Simulation summary

When cubic Ba2YbSbO6 [Fm-3m] is calculated with r²SCAN, the mean Bader atomic volume of barium is 22.5 Å³, the mean Bader atomic volume of ytterbium is 11.6 Å³, the mean Bader atomic volume of antimony is 8.7 Å³ and the mean Bader atomic volume of oxygen is 13.6 Å³.

We ran r²SCAN on trigonal SrGaIrO6 [P312] and found that its mean atomic volume is 13.7 Å3/atom.

When trigonal TiVCl6 [P-31m] is calculated with r2SCAN + spin-orbit coupling, the V orbital moment for magnetization along the c axis is -0.026 μB and the μ_orb of V (spins ∥ [1 −1 0]) is -0.022 μB.

When tetragonal Ti3Mn5B2 [P4/mbm] is calculated with r²SCAN, the ΔHf is -0.34 eV per atom.